Computed values

| Crystal | Symmetry | Case | Theory | Remark | Result |
|---|---|---|---|---|---|
| free-standing (110)-cut membrane of rutile-structured SnO2 (P42/mnm) comprising 4 cationic layers | - | p(2×1), both faces with 1 O replaced by 2 Cl apiece, per 43 Å² cell | one-shot HSE06 on r2SCAN+rVV10 orbitals and geometries | not checked against measurements; the k-mesh can miss a band edge | average ionization potential of the two surfaces 8.81 eV; electron affinity χ (two-surface average) 6.32 eV; computed band-gap energy (counting any surface states) 2.49 eV |
| indium zinc oxide (amorphous, 2 In per 1 Zn) | - | O atom (bonded to 3 In; 2.58 Å from the defect) at an O vacancy holding one H (charge +1; as H on metal; the missing O was bonded to 4 In; nearest metals In at 1.9 Å, In at 2.1 Å, In at 2.4 Å, In at 2.6 Å and In at 3.3 Å) | DFT-r2SCAN | not checked against measurements; a learned potential made the glass; without the cell's charged background, about 0.2 eV higher per unit of positive charge; with the core hole its sign may differ | initial-state O 1s binding energy relative to the average for oxygen in the defect-free film -0.46 eV; initial-state O 1s core-level binding energy shift relative to the same atom in the defect-free structure 0.17 eV |
| α-cristobalite SiO2(101) surface with 4.9 single silanol groups per nm² | - | band of the Si-O stretch of O bonded to Hf and Si (mixed with the Hf-O stretch of O bonded to Hf and Si; one mode per cell) at the reacting site after the step Hf-O-H* + AlMe3 → Hf-O-AlMe2* + CH4 (earlier: HfCl4 binds at O-H and loses Cl as HCl, then H2O replaces the grafted group's Cl with OH, releasing HCl (three times)), slab model with a cell area of 1.6 nm² | rev-vdW-DF2 | not checked against measurements; the product may have lower forms | absolute IR intensity A per cell (E-field perpendicular to the surface) 210 km/mol |
| 4H-silicon carbide | P63mc | Ir replacing Si, 4H polytype, charge -2, spin 3/2, on the hexagonal site of Si, about C3v symmetry, nucleus: C with 3 Si at 1.82 to 1.83 Å and 1 Ir at 2.06 Å, 2.06 Å from the atom with the most spin, mean of 3 alike | DFT-HSE06 | - | ¹³C hyperfine A-tensor eigenvalue closest to zero -3.48 MHz; principal ¹³C hyperfine coupling constant of intermediate magnitude -3.62 MHz; A(¹³C) principal value (largest in magnitude) 5.23 MHz; core spin-polarisation contribution to the ¹³C Fermi contact term -4.75 MHz |
| HfN | Fm-3m | Y on Hf's site, rich limits set by the pure elements or spontaneous vacancies, ignoring other compounds | optB86b-vdW on r2SCAN geometries | not checked against measurements | defect formation energy of dissolved Y, Hf-rich chemical potentials, bulk Y reference -0.41 eV; defect formation energy of dissolved Y, N-rich chemical potentials, bulk Y reference -2.07 eV |
| HfZrO4 (HZO) | Pc | Si replacing Hf neighboring W replacing Hf, polar orthorhombic phase, Hf and Zr in alternate (001) planes, charge +2, C1 symmetry, local vibrational mode: the 3rd highest of 3 found about its light atoms | PBEsol at r2SCAN's lattice | its lab check passed, but had no case like this; may lie within the host's longitudinal optical band | ω_harm (96-site cell, 1 k-point) 812 cm⁻¹ |
| hydroxylated α-Al2O3(0001) surface with 15.3 nm⁻² of bridging OH | - | reaction O-H* + O-Zn(OH)* → (O)2Zn* + H2O (condensation; following O-H* + ZnMe2 → O-ZnMe* + CH4 and then O-ZnMe* + H2O → O-Zn(OH)* + CH4; the grafted Zn is bonded to one O and two OH of the surface), computational cell spanning 1.37 nm^2 | rev-vdW-DF2//r2SCAN+rVV10 | not checked against measurements | ΔE_rxn (to separated products) 2.12 eV; reaction energy to separated products at the most favourable site found 1.09 eV; reaction energy with the products still adsorbed 0.90 eV; E_des of the gas-phase product 1.22 eV |
| (110) surface of tantalum carrying 0.8 F per nm² on the terrace | - | etch step *TaF3 + *F → TaF4(g) (the Ta is an adatom, and takes F from the terrace), in-plane supercell area: 1.23 nm2 | RPBE//r2SCAN+rVV10 | not checked against measurements; its electronic state is in doubt | surface reaction energy before product desorption -0.32 eV |
| c-silicon | - | substitutional Zn atom neighboring a substitutional Zn atom, lowest-energy structure taken separately for each charge | DFT-HSE06 | - | relaxation volume (charge state -1, electron reservoir at the VBM) 7.0 Å3; relaxation volume in charge state -1 with the Fermi level at the conduction band minimum 9.8 Å3; (dE_f/dε_∥)_min over orientations, (001) biaxial strain, tension positive, q = -1, E_F = E_VBM -77 meV/%; biaxial strain coefficient of the defect formation energy ((001) plane, tensile positive), highest value over all orientations, charge state -1, Fermi energy at the valence-band edge -42 meV/%; dE_f/dε for uniaxial stress ∥ [110] (ε > 0 in tension, q = -1, E_F = E_VBM, min. over orientations) -106 meV/%; strain coefficient of the formation energy (tension positive) for uniaxial loading along [110] with free lateral relaxation, most positive over orientations, charge -1, Fermi level at E_V 34 meV/% |
| β-Si3N4 | P63/m | P on Si's site, charge -3, P relaxed off the site, like an interstitial beside a vacancy, no free-carrier scattering, 1e20 defects/cm³ | PBEsol (partly with r2SCAN force constants) + T-matrix and Boltzmann transport | the same calculation in r2SCAN missed its lab check on dopants that give free carriers; the defect's scattering is probably a little low; this method makes the pure crystal's conductivity far too high | mean phonon relaxation rate due to defect scattering at 2 THz 1.2 ns⁻¹; mean phonon relaxation rate due to defect scattering at 3 THz 11 ns⁻¹; mean phonon relaxation rate due to defect scattering at 4 THz 57 ns⁻¹; mean phonon relaxation rate due to defect scattering at 6 THz 220 ns⁻¹; mean phonon relaxation rate due to defect scattering at 8 THz 220 ns⁻¹; mean phonon relaxation rate due to defect scattering at 12 THz 200 ns⁻¹ |
| the reaction Si2H6* + I* → SiH3SiH2* + HI* on Si-terminated NbSi2(10-12) precovered with 5.2 I per nm² | - | 1.53 nm² cell | rev-vdW-DF2 | this method missed its lab check on clean surfaces' barriers; the surface itself rearranges; an adsorbed state may be short-lived; the barrier may be too high, as the path starts above the reactants' lowest state; the layer rearranges into a higher form than its reference, and a lower one may exist | activation barrier from reactants adsorbed at infinite separation 3.21 eV |
| clean In0.5Ga0.5As(110) surface | - | surface In atom (bonded to 3 As, and to Cl of the adsorbate; 0.3 Å below the adsorbate-free surface's top heavy atom) beside reacted HCl (split into Cl (on In) and H (on As)), coverage 0.69 × 10¹⁴ cm⁻² | r2SCAN ΔSCF on r2SCAN+rVV10 geometries | its lab check passed, but had no case like this; the alloy is an ordered stand-in; other products may be lower | In 3d5/2 core-level shift with respect to the substrate line -0.20 eV; In 3d5/2 initial-state shift vs. the substrate line -0.45 eV; ΔBE_final(In 3d5/2) vs. substrate peak 0.25 eV |
| amorphous InGaZnO_x (In/Ga/Zn molar ratio 5/1/3) | - | O atom (neighbours Zn at 2.01 Å (which has 4 O), In at 2.09 Å (5 O), Zn at 2.15 Å (5 O), In at 2.15 Å (5 O); 2.88 Å from the defect) at interstitial H (charge -1; as H on metal; nearest metals In at 1.8 Å, In at 1.9 Å, Zn at 2.8 Å, Ga at 2.9 Å and Zn at 3.2 Å) | r2SCAN ΔSCF | not checked against measurements; a learned potential made the glass; usually not the lowest form at this charge; without the cell's charged background, about 0.2 eV higher per unit of positive charge | O 1s core-level shift (CLS) from the mean O binding energy in the pristine film -0.37 eV |
| AlN:Be,Si (8.33 and 8.33 cat%, respectively), layered hexagonal structure with the layers fixed flat | - | cell and ions relaxed to zero stress, single Al40Be4Si4N48 SQS cell | r2SCAN+rVV10 | - | N effective coordination number 4.4; mean interatomic distance from N to its bonded neighbors 1.911 Å |
| Ru growth on Ru(10-15) by thermal ALD with sequential pulses of Ru(η6-ethylbenzene)(η4-1,3-cyclohexadiene) and HCOOH | - | doses: 10 Pa for 2 s then 100 Pa for 10 s, with 5 s purges, PhEt: ethylbenzene, chd: 1,3-cyclohexadiene | a mean-field microkinetic model on rev-vdW-DF2 (worse than guessing on published processes) | this model missed its lab check; every site acts as a step edge in the model; the precursor already loosens a ligand as it lands; the model has no sink for the precursor's carbon, so any that stays limits growth; no growth of Ru, with solid C favoured; that may be false, as this functional puts deposition too far uphill; a gap in growth may be false, as a full layer can jam in the model | net Ru GPC at 400 °C 0.00 atoms/nm² |
| hydroxylated monoclinic HfO2(-111) surface (2.3 terminal OH/nm², 2.3 bridging OH/nm²) | - | C atom (bonded to 3 H and Al) of intact adsorbed AlHMe2, coverage 0.76 × 10¹⁴ cm⁻² | HSE06 ΔSCF on r2SCAN+rVV10 geometries | its lab check passed, but had no case like this; a bond of the surface opens | C 1s binding energy (referenced to the vacuum level of the adsorbate-free surface, calibrated to one measured line) 287.80 eV |